DFT results

With PBEsol, we obtain for Co (P63/mmc) (in biaxial tension in (0001), equal strains in the plane, free along its normal) a Co–Co distance for the most elongated neighbor pair under 0% biaxial strain of 2.457 Å, a Co–Co distance for the most elongated neighbor pair under 0.8% biaxial strain of 2.477 Å, a Co–Co distance for the most elongated neighbor pair under 2% biaxial strain of 2.506 Å, a Co–Co distance for the most elongated neighbor pair under 4% biaxial strain of 2.556 Å, a Co–Co distance for the most elongated neighbor pair under 6% biaxial strain of 2.605 Å and a Co–Co distance for the most elongated neighbor pair under 8% biaxial strain of 2.654 Å.